First-principles data

cubic GaNb<sub>6</sub>W (Pm-3)
functional: DFT-r2SCAN
elastic shear modulus: 75.7 GPa
Young's modulus E: 200 GPa
Poisson coefficient: 0.32
mass per unit volume: 9.66 g/cm3
bulk modulus: 190 GPa
elastic anisotropy (universal index): 0.22

monoclinic HoNaNiO<sub>6</sub>W (P2<sub>1</sub>)
functional: r2SCAN+U
elastic shear modulus: 73.0 GPa
Young's modulus E: 189 GPa
Poisson coefficient: 0.29
mass per unit volume: 7.77 g/cm3
bulk modulus: 152 GPa
elastic anisotropy (universal index): 0.05

cubic AgAlLaMg (F-43m)
functional: DFT-r2SCAN
elastic shear modulus: 24.5 GPa
Young's modulus E: 64.4 GPa
Poisson coefficient: 0.31
mass per unit volume: 5.30 g/cm3
bulk modulus: 58.0 GPa
elastic anisotropy (universal index): 0.33

monoclinic As<sub>2</sub>CY<sub>6</sub> (P2<sub>1</sub>/c)
functional: DFT-r2SCAN
elastic shear modulus: 40.8 GPa
Young's modulus E: 101 GPa
Poisson coefficient: 0.24
mass per unit volume: 5.15 g/cm3
bulk modulus: 63.1 GPa
elastic anisotropy (universal index): 0.44

rhombohedral GaRh<sub>3</sub>Y<sub>2</sub> (R-3m)
functional: DFT-r2SCAN
elastic shear modulus: 51.9 GPa
Young's modulus E: 139 GPa
Poisson coefficient: 0.34
mass per unit volume: 8.68 g/cm3
bulk modulus: 141 GPa
elastic anisotropy (universal index): 1.1

cubic BNi<sub>6</sub>Zn<sub>2</sub> (Fm-3m)
functional: DFT-r2SCAN
elastic shear modulus: 64.1 GPa
Young's modulus E: 174 GPa
Poisson coefficient: 0.35
mass per unit volume: 8.55 g/cm3
bulk modulus: 197 GPa
elastic anisotropy (universal index): 0.32

Ta2NbW2Mo4 (C2/m)
functional: DFT-r2SCAN
elastic shear modulus: 113 GPa
Young's modulus E: 297 GPa
Poisson coefficient: 0.31
mass per unit volume: 13.6 g/cm3
bulk modulus: 257 GPa
elastic anisotropy (universal index): 0.21

tetragonal CrNbRuTa (P4mm)
functional: DFT-r2SCAN
elastic shear modulus: 103 GPa
Young's modulus E: 271 GPa
Poisson coefficient: 0.32
mass per unit volume: 11.7 g/cm3
bulk modulus: 247 GPa
elastic anisotropy (universal index): 0.58